Ga-Zn-O in the amorphous phase (Ga:Zn at. ratio 5:1), O atom (bonded to 3 Ga; 2.54 Å from the defect) at an O vacancy holding one H (charge -1; as H on metal; the missing O was bonded to 2 Ga and 1 Zn; nearest metals Ga at 1.2 Å, Ga at 1.8 Å, Zn at 2.5 Å, Ga at 3.3 Å and Ga at 3.3 Å) by r2SCAN meta-GGA (remark: not checked against measurements; a learned potential made the glass; metals trap two of the electrons, and in HSE06 such forms are almost never as stable as charge +1; without the cell's charged background, about 0.2 eV higher per unit of positive charge; with the core hole its sign may differ) -> initial-state contribution to the O 1s binding energy shift from the average over O atoms in the defect-free film 0.20 eV, initial-state O 1s core-level shift (CLS) from the same atom's binding energy in the pristine structure -0.37 eV